DFT results

compound & case & functional & quadrupole coupling eQVzz/h of ²⁷Al [MHz] & net spin on the atom (in its Voronoi cell) [electrons] \\
\hline
AlN (aluminum nitride) & nearest-neighbor Zr$_{\mathrm{Al}}$–Mg$_{\mathrm{Al}}$ pair, charge +1, spin 1/2, about Cs symmetry, nucleus: Al with 4 N at 1.87 to 1.91 Å, 1.91 Å from the atom with the most spin & PBEsol on HSE06 geometries & 4.35 & 0.000 \\